First-principles data

- Sc7Hf2 (P-31m), neutral H interstitial, 27-atom cell, Sc-rich: HSE06 hybrid DFT (remark: doubtful: it includes the strain energy of another functional's geometry) formation energy -0.82 eV
- Cu₂Nb (P6₃/mmc), neutral copper-site vacancy (site 1 of 2), 36-atom cell, Cu-rich: HSE06 hybrid DFT (remark: doubtful: it includes the strain energy of another functional's geometry) formation energy 1.28 eV
- BaAs₂P(001) surface (C2/m), 13.5 Å film: r²SCAN+SOC (remark: doubtful: it includes the strain energy of another functional's geometry) surface energy 0.66 J/m²
- Ni₂Pt₃Ba (P6/mmm), neutral barium-site vacancy, 36-atom cell, from the pure elements: DFT (PBEsol) formation energy 4.69 eV
- TiRu3Al2 (P-3m1): DFT (PBEsol) formation energy from the elements -0.70 eV/atom
- Sn₄GaMg₃Sr₂ (P4̄m2), neutral interstitial boron atom, 30-atom cell: DFT (PBEsol) DOS within ~0.4 eV of EF 0.321 states/eV per atom
- MnKCO₃F (P6̄c2): PBE0 (remark: not the ground state) calculated widest band gap in the vicinity of the Fermi level 5.219 eV, calculated occupied-unoccupied gap 5.219 eV, highest spin magnetic moment among all atomic sites 4.411 μ_B
- Mg5Si3 (I4/mcm), Pb substituting for Mg (5-fold site), 1 in 40: HSE06 hybrid DFT energy of substitution 0.86 eV
- A15 IrNb₃, niobium-site manganese, 1 in 24: PET-OMat-S (machine-learned potential) energy of substitution 0.77 eV
- ordered In₀.₈₇₅Ga₀.₁₂₅Se (Cm): rVV10 (remark: without LO-TO splitting) ω_max(Γ) 234 cm^-1
- sodium nickelate(010) surface (P2₁/c), 4.5 Å film: MACE-MPA-0 (machine-learned potential) surface energy 1.11 J/m²
- ordered Cd₀.₈Hg₀.₂S₀.₆Te₀.₄ (Cm), tellurium-site antimony (site 1 of 2), 1 in 6: HSE06 hybrid DFT (remark: doubtful) net μ_spin per cell 0.000 μ_B, highest spin magnetic moment among all atomic sites 0.000 μ_B
- RhTeCl, neutral Cl-on-Te antisite in a sheet, 36-atom cell, from the pure elements: r²SCAN+rVV10 (remark: doubtful: it includes the strain energy of another functional's geometry) formation energy 0.78 eV
- CuAg₃Ba₄ (Pmm2), neutral barium-site vacancy (next to 3 Ag and 4 Cu), 32-atom cell, from the pure elements: DFT (PBEsol) formation energy 1.69 eV
- ZrTi2Pt3Si3 (P3m1), Ga substituting for Si (site 1 of 3), 1 in 12: BEEF-vdW energy of substitution 0.74 eV
- Sc₈C₂O (C2/m): HSEsol calculated energy gap 0.00 eV
- K2CdAsH (P21/m), Ga substituting for Cd, 1 in 8: DFT (PBEsol) (remark: doubtful) net μ_spin per cell 0.417 μ_B, highest spin magnetic moment among all atomic sites 0.015 μ_B
- InSrBa₂O (P4/mmm), barium-site zirconium, 1 in 12: r2SCAN meta-GGA DOS within ~0.4 eV of EF 0.547 states/eV per atom
- Ca3Fe3Si2SbO14 (P321): r2SCAN meta-GGA (remark: not the ground state) calculated widest band gap in the vicinity of the Fermi level 1.784 eV, calculated occupied-unoccupied gap 1.784 eV
- PtMg₂SrGe (I4mm): r2SCAN meta-GGA unit cell dimension a 4.451 Å, c lattice constant 11.34 Å, D_calc 5.969 g/cc, average nearest-neighbor distance 2.744 Å, minimum interatomic distance 2.479 Å
- ordered WGe₀.₅Si₁.₅ (P2₁/m), germanium-site aluminum, 1 in 4: optB88-vdW (remark: doubtful: it includes the strain energy of another functional's geometry) energy of substitution -0.90 eV
- Cu₈Ni(001) surface (I4/mmm), 7.1 Å film: AM05 work function Φ 4.38 eV
- ordered Sc₂Sn₀.₅Ge₀.₅Se (P2/m): DFT (PBEsol) D_calc 5.203 g/cc, average nearest-neighbor distance 2.735 Å, mean Ge–neighbor distance (6 nearest neighbors) 2.726 Å, mean Sn–neighbor distance (6 nearest neighbors) 2.820 Å
- SnAu (Pm-3m), (110) surface, 12.3 Å film: PET-MAD-S 1.6 (machine-learned potential) surface energy 0.44 J/m²
- 14H polytype of lead(II) iodide, two-dimensional crystal, 2 layers: TASK VBM depth below vacuum 6.73 eV
- BiSb₃Se₄Te₂ (Cm), two-dimensional crystal, 3 layers: rev-vdW-DF2 electron affinity 5.04 eV
- Ni₂PdFe₂Mn, film with its surfaces parallel to the (110) planes, about 7 Å thick (on the ordered crystal's own axes): HSE06 hybrid DFT magnetic moment per atom 2.05 μB/atom
- Bi₃SbS₆(110) surface (Cmc2₁), 8.5 Å film: WC VBM depth below vacuum 5.29 eV
- ordered BeZnTe₀.₅S₁.₅ (Cm): BEEF-vdW E_mix (ref. BeZnTe₂ and BeZnS₂, both R3m) 14.80 meV/atom
- AgW(110) surface (Cmme), 10.3 Å film: HSEsol DOS within ~0.2 eV of EF 0.425 states/eV per atom
- ZnRhMg, film with its surfaces parallel to the (001) planes, about 14 Å thick (on the ordered crystal's own axes), with Cd for the outermost Mg: mBEEF DOS within ~0.2 eV of EF 0.419 states/eV per atom
- Mg2Au4AgAl (R-3m), (11-20) surface, 6.8 Å film: HSE06 hybrid DFT (remark: doubtful: it includes the strain energy of another functional's geometry) surface energy 0.90 J/m²